{"compound": "gaseous Al(OiPr)3", "system": "name: triisopropoxoaluminium", "method": "binary-encounter-Bethe (BEB) theory on Hartree-Fock orbitals with an ωB97M-V threshold", "remark": "not checked against measurements", "peak electron-impact total ionization cross section (TICS) [Å²]": 30.3, "electron energy at the ionization cross section maximum [eV]": 80}
{"compound": "gaseous GeF4(SMe2)", "system": "name: (dimethyl sulfide)tetrafluorogermanium", "method": "binary-encounter-Bethe (BEB) theory on Hartree-Fock orbitals with an ωB97M-V threshold", "remark": "not checked against measurements", "peak electron-impact total ionization cross section (TICS) [Å²]": 14.0, "electron energy at the ionization cross section maximum [eV]": 95}
{"compound": "gaseous Mn(allyl)", "system": "name: (allyl)manganese", "method": "binary-encounter-Bethe (BEB) theory on Hartree-Fock orbitals with an ωB97M-V threshold", "remark": "not checked against measurements; Hartree-Fock's electronic state may differ from DFT's", "peak electron-impact total ionization cross section (TICS) [Å²]": 11.3, "electron energy at the ionization cross section maximum [eV]": 68}
{"compound": "gaseous HfBr(NMe2)", "system": "name: bromo(dimethylamido)hafnium", "method": "binary-encounter-Bethe (BEB) theory on Hartree-Fock orbitals with an ωB97M-V threshold", "remark": "not checked against measurements; Hartree-Fock's electronic state may differ from DFT's; the spin-orbit correction may lower a closed shell slightly too much", "peak electron-impact total ionization cross section (TICS) [Å²]": 16.7, "electron energy at the ionization cross section maximum [eV]": 65}
{"compound": "gaseous SbCl2(NMe2)", "system": "name: dichloro(dimethylamido)antimony", "method": "binary-encounter-Bethe (BEB) theory on Hartree-Fock orbitals with an ωB97M-V threshold", "remark": "not checked against measurements", "peak electron-impact total ionization cross section (TICS) [Å²]": 17.7, "electron energy at the ionization cross section maximum [eV]": 70}
{"compound": "gaseous SbH2", "system": "name: antimony dihydride", "method": "binary-encounter-Bethe (BEB) theory on Hartree-Fock orbitals with an ωB97M-V threshold", "remark": "not checked against measurements", "peak electron-impact total ionization cross section (TICS) [Å²]": 5.99, "electron energy at the ionization cross section maximum [eV]": 50}
{"compound": "gaseous InMe3(C2H4)", "system": "name: (ethylene)trimethylindium", "method": "binary-encounter-Bethe (BEB) theory on Hartree-Fock orbitals with an ωB97M-V threshold", "remark": "not checked against measurements", "peak electron-impact total ionization cross section (TICS) [Å²]": 18.8, "electron energy at the ionization cross section maximum [eV]": 73}
{"compound": "gaseous ZrEtCl3", "system": "name: trichloro(ethyl)zirconium", "method": "binary-encounter-Bethe (BEB) theory on Hartree-Fock orbitals with an ωB97M-V threshold", "remark": "not checked against measurements; Hartree-Fock's electronic state may differ from DFT's", "peak electron-impact total ionization cross section (TICS) [Å²]": 18.0, "electron energy at the ionization cross section maximum [eV]": 73}
{"compound": "gaseous ZnH(OH)", "system": "name: hydrido(hydroxo)zinc", "method": "binary-encounter-Bethe (BEB) theory on Hartree-Fock orbitals with an ωB97M-V threshold", "remark": "not checked against measurements", "peak electron-impact total ionization cross section (TICS) [Å²]": 5.12, "electron energy at the ionization cross section maximum [eV]": 90}
{"compound": "gaseous Zn(O2CH)", "system": "name: (formato)zinc", "method": "binary-encounter-Bethe (BEB) theory on Hartree-Fock orbitals with an ωB97M-V threshold", "remark": "not checked against measurements", "peak electron-impact total ionization cross section (TICS) [Å²]": 7.12, "electron energy at the ionization cross section maximum [eV]": 95}
{"compound": "gaseous Ir(PF3)2", "system": "name: bis(trifluorophosphine)iridium", "method": "binary-encounter-Bethe (BEB) theory on Hartree-Fock orbitals with an ωB97M-V threshold", "remark": "not checked against measurements; Hartree-Fock's electronic state may differ from DFT's", "peak electron-impact total ionization cross section (TICS) [Å²]": 15.8, "electron energy at the ionization cross section maximum [eV]": 100}
{"compound": "gaseous GaMe(Me-amd)", "system": "name: (N,N'-dimethylacetamidinato)(methyl)gallium", "method": "binary-encounter-Bethe (BEB) theory on Hartree-Fock orbitals with an ωB97M-V threshold", "remark": "not checked against measurements", "peak electron-impact total ionization cross section (TICS) [Å²]": 20.0, "electron energy at the ionization cross section maximum [eV]": 76}